Within transition-state theory on rev-vdW-DF2//r2SCAN+rVV10, the reaction [C2H6N]* + Ru(tmm)(CO)3 → [C2H6N]Ru(tmm)(CO)2* + CO (Ru(tmm)(CO)3 = tricarbonyl(trimethylenemethane)ruthenium) at a full inhibitor layer of (dimethylamino)trimethylsilane (bound by SiMe3(NMe2) → SiC3H9* + C2H6N*; 0.8 per nm²) on bare a-HfO2 (surface cell area 1.19 nm², p = 10 Pa) (remark: not checked against measurements; an unconfirmed saddle; one patch of a glass that a learned potential made; with estimated vibrations) is found to have a log10 of the net rate per site in s⁻¹, ignoring competing reactions (150 °C) of -19.2, a log10 of the net rate per site in s⁻¹, ignoring competing reactions (250 °C) of -15.7 and a log10 of the net rate per site in s⁻¹, ignoring competing reactions (350 °C) of -13.3. Within transition-state theory on ωB97M-V//r2SCAN+rVV10, dicarbonyl(methylcyclopentadienyl)(nitrosyl)molybdenum adsorbed on a full inhibitor layer of bis(dimethylamino)dimethylsilane (bound by SiMe2(NMe2)2 + H* → SiC4H12N* + C2H7N; 2.1 per nm²), less one molecule per cell, on amorphous SiO2 with 4.1 OH/nm² (surface cell area 1.45 nm², p = 10 Pa) (remark: not checked against measurements; one patch of a glass that a learned potential made; the reference layer relaxed to a lower form; the slab has a lower form; with estimated vibrations) is found to have a log10 of the equilibrium fractional coverage by the intact molecule, ignoring reactions (250 °C) of -6.3. MoCl5 adsorbed on a full inhibitor layer of butylsilane (bound by SiH3(nBu) → SiC4H11* + ½ H2; 5.6 per nm²), less one molecule per cell, on bare TiN(100) (1.78 nm² cell) was studied in transition-state theory on optB88-vdW//r2SCAN+rVV10 (remark: not checked against measurements; the adsorbed precursor is ionized, so this holds only at about one per cell; with estimated vibrations), where its Arrhenius activation energy of molecular desorption (400 °C) equals 1.04 eV, its log10 of the rate constant of molecular desorption in s⁻¹ (250 °C) equals 6.8, its log10 of the rate constant of molecular desorption in s⁻¹ (400 °C) equals 9.1 and its log10 of the rate constant of molecular desorption in s⁻¹ (550 °C) equals 10.5. The reaction RuO4 → RuO3* + O* at a full inhibitor layer of butyltrihydroxysilane (bound by Si(nBu)(OH)3 → SiC4H11O3* + ½ H2; 5.1 per nm²), less one molecule per cell, on bare Ru(0001) slab (in-plane cell area 1.57 nm²) was studied in r2SCAN+rVV10 (remark: not checked against measurements; the reference layer relaxed to a lower form), where its reaction energy (from the separated reactants to the adsorbed products) equals -4.19 eV.